Computed values

When interstitial phosphorus in ferroelectric lithium niobate (space group R3c) is calculated with DD-RSH-CAM (remark: this charge state isn't settled), the nearest-neighbour P–O distance, charge state +5 is 1.52 Å, the nearest-neighbour P–O distance, charge state +3 is 1.56 Å, the nearest-neighbour P–O distance, charge state +2 is 1.55 Å and the nearest-neighbour P–O distance, charge state -2 is 1.72 Å. When interstitial phosphorus in alpha-quartz silica is calculated with r2SCAN (remark: this charge state isn't settled), the nearest-neighbour P–O distance, charge state +3 is 1.50 Å, the nearest-neighbour P–O distance, charge state +2 is 1.57 Å, the nearest-neighbour P–O distance, charge state +1 is 1.60 Å, the nearest-neighbour P–O distance, charge state 0 is 1.66 Å, the nearest-neighbour P–O distance, charge state -1 is 1.65 Å and the nearest-neighbour P–Si distance, charge state -3 is 2.29 Å. We ran HSE06 on phosphorus incorporated on the hafnium sublattice in monoclinic HZO (HfZrO4) (space group P21) (an ordered alloy) and found that its nearest-neighbour P–O distance, charge state +1 is 1.54 Å, its P dopant offset from the lattice site at q = +1 is 0.70 Å, its nearest-neighbour P–O distance, charge state -1 is 1.63 Å and its P dopant offset from the lattice site at q = -1 is 0.60 Å. When interstitial phosphorus in β-gallium oxide is calculated with HSE06 (remark: this charge state isn't settled), the nearest-neighbour P–O distance, charge state +5 is 1.53 Å, the nearest-neighbour P–O distance, charge state +3 is 1.54 Å, the nearest-neighbour P–O distance, charge state +1 is 1.56 Å and the nearest-neighbour P–O distance, charge state -1 is 1.56 Å. When P on O's site in Pb2ZrTiO6 (space group R3m) (on the 9b site with 1 Zr + 1 Ti + 1 Pb neighbours at a mean 2.19 Å) is calculated with HSE06, the nearest-neighbour P–O distance, charge state +5 is 1.56 Å, the P dopant offset from the lattice site at q = +5 is 1.97 Å, the nearest-neighbour P–O distance, charge state +3 is 1.61 Å, the P dopant offset from the lattice site at q = +3 is 1.07 Å, the nearest-neighbour P–Ti distance, charge state -1 is 2.33 Å and the P dopant offset from the lattice site at q = -1 is 0.26 Å. We ran HSE06 on phosphorus incorporated on the oxygen sublattice in ferroelectric orthorhombic hafnium oxide (on the 4a site with 3 Hf + 1 O neighbours at a mean 2.21 Å) and found that its nearest-neighbour P–O distance, charge state +7 is 1.66 Å, its P dopant offset from the lattice site at q = +7 is 1.72 Å, its nearest-neighbour P–O distance, charge state +3 is 1.65 Å, its P dopant offset from the lattice site at q = +3 is 1.14 Å, its nearest-neighbour P–O distance, charge state +1 is 1.74 Å and its P dopant offset from the lattice site at q = +1 is 0.71 Å. When phosphorus incorporated on the yttrium sublattice in C-type yttrium oxide (on the 24d site with 6 O neighbours at a mean 2.28 Å) is calculated with DD-RSH-CAM, the nearest-neighbour P–O distance, charge state +2 is 1.54 Å, the P dopant offset from the lattice site at q = +2 is 0.44 Å, the nearest-neighbour P–O distance, charge state 0 is 1.63 Å and the P dopant offset from the lattice site at q = 0 is 0.52 Å. When P on O's site in ZrO2 (space group Pca21) (on the 4a site with 3 Zr + 1 O neighbours at a mean 2.23 Å) is calculated with HSE06, the nearest-neighbour P–O distance, charge state +5 is 1.58 Å, the P dopant offset from the lattice site at q = +5 is 1.20 Å, the nearest-neighbour P–O distance, charge state +3 is 1.64 Å, the P dopant offset from the lattice site at q = +3 is 1.16 Å, the nearest-neighbour P–O distance, charge state +1 is 1.72 Å and the P dopant offset from the lattice site at q = +1 is 0.78 Å.